Formula; Space group; System; Method; Remark; Result
Pt3Mn4; R3; at 20 GPa; HSE06; not the ground state; total magnetic moment per atom 2.46 μB/atom
Cu4ZnHgGe2S2Se6; Cm; -1.5% biaxial strain in the (001) plane; r2SCAN; -; average volume per atom 21.3 Å³ per atom